r²SCAN run on rhombohedral CsLa₂Te₃ [R3m, no. 160] finished: density ρ = 5.44 g/cm^3, cohesive energy = 4.33 eV atom⁻¹, density of states at the Fermi level = 0.363 per eV per atom
r2SCAN+rVV10, from the optical spectrum run on tetragonal KCuTe₂ [I4/mmm, no. 139] finished: plasma frequency of the conduction electrons = 5.05 eV
a calculation of effective masses (r2SCAN on HSE06's structure, without spin-orbit coupling) run on tetragonal Pb₂ZrTiO₆ (PZT 50/50) [P4mm, no. 99] (remark: or more) finished: m*e along the heaviest axis = 50 m0
a calculation of effective masses (r2SCAN on HSE06's structure, without spin-orbit coupling) run on orthorhombic Li₃CuS₂ [Ibam, no. 72] finished: hole effective mass in the lightest direction = 0.55 m0, hole effective mass in the heaviest direction = 1.92 m0, energy separation to the next band at the valence band maximum = 0.43 eV, closest approach in energy of the next band to the lowest conduction band in the vicinity of the CBM = 0.60 eV, smallest energy separation to the next band among states near the valence band maximum = 0.36 eV